* MoSnS₂Se₂ (P3m1, No. 156): r²SCAN+rVV10 (remark: doubtful) density of states within about 0.2 eV of the Fermi level 0.199 states/eV per atom
* Zr₂PbBaO₆ (Pmm2, No. 25), +1.6% uniaxial strain along [001]: PBE mean electron effective mass 0.68 electron masses
* HfTe (P6̄m2, No. 187): PBEsol (remark: without LO-TO splitting) highest zone-center phonon frequency 187 cm⁻¹
* AuLiF₆ (R3̄, No. 148), +1.6% biaxial strain in the (0001) plane: HSE06@PBE calculated smallest direct gap 4.381 eV